Simulation summary

Task: estimate the r2SCAN meta-GGA result for the (001) α-Zn<sub>2</sub>BaAs<sub>2</sub> surface (space group Pnma, orthorhombic) (As-terminated, with Zn beneath).
Answer: mean tensile surface stress (τ<sub>11</sub> + τ<sub>22</sub>)/2 1.0 N/m

Q: What does r2SCAN meta-GGA give for the (110) surface plane of cubic Tb₄PtGa₁₂ (space group Im3̄m) (terminated by a half-occupied layer of Ga over 2 Ga and Tb₂Ga₂)?
A: The electron work function is 4.23 eV.

Task: estimate the r2SCAN+rVV10 result for the (010) ScSr<sub>3</sub>Sb<sub>3</sub> surface (space group P2<sub>1</sub>/c, monoclinic) (Sb-terminated, with Sr, half a plane of Sr, half a plane of Sr and ScSb<sub>2</sub> beneath, from the bulk band edges).
Answer: ionisation energy 4.01 eV

Task: estimate the r2SCAN meta-GGA result for the (10-1) NbTi<sub>2</sub>C<sub>2</sub> surface (space group C2/c, monoclinic) (NbTi2C2-terminated, with NbTi2C2 beneath).
Answer: outward relaxation of surface C atoms relative to the slab center 0.04 angstrom and outward relaxation of surface Nb atoms relative to the slab center -0.07 angstrom

Task: estimate the r2SCAN+rVV10 result for the (111) surface of BaSe (space group Pm-3m) (ending in half a plane of Ba over Se).
Answer: outward relaxation of surface Ba atoms relative to the slab center -0.32 angstrom

Q: What does r2SCAN meta-GGA give for the (010) surface of Ca3Si2As4 (space group P21/c) (ending in Ca2As over As)?
A: The specific surface energy is 0.86 J/m2.

Q: What does r2SCAN meta-GGA give for the (001) potassium molybdate surface (space group C2/m, monoclinic) (terminated by 2 O, with KMo beneath, from the bulk band edges)?
A: The electron affinity χ is 2.49 eV.

Task: estimate the r2SCAN+rVV10 with HSE06 band edges result for nitrogen replacing tellurium (N<sub>Te</sub>) in BiSb<sub>7</sub>Te<sub>12</sub> (space group C2/m, monoclinic) (Wyckoff 8j, (x, y, z) = (0.03, 0.38, 0.35), defect E<sub>f</sub> minimized over growth conditions).
Answer: formation energy with the Fermi level at midgap 2.58 eV

Q: What does r2SCAN meta-GGA give for the (110) GaIrRuY<sub>2</sub> surface (space group Imm2, orthorhombic) (terminated by half a plane of Ga, with Y beneath)?
A: The electron work function is 3.17 eV.

Task: estimate the r2SCAN meta-GGA result for the (10-11) Sn<sub>4</sub>AuRh<sub>2</sub> surface (space group R-3m, rhombohedral) (Sn-terminated, with Sn and Rh beneath).
Answer: outward relaxation of surface Sn atoms relative to the slab center -0.35 angstrom

Task: estimate the r2SCAN meta-GGA result for tristrontium tungstate (space group Cc, monoclinic).
Answer: volume per atom 14.3 Å³/atom

Task: estimate the r2SCAN+rVV10 result for the (101) bismuth disulfide surface (space group P2<sub>1</sub>, monoclinic) (S-terminated, with Bi beneath).
Answer: mean tensile surface stress (τ<sub>11</sub> + τ<sub>22</sub>)/2 -0.1 N/m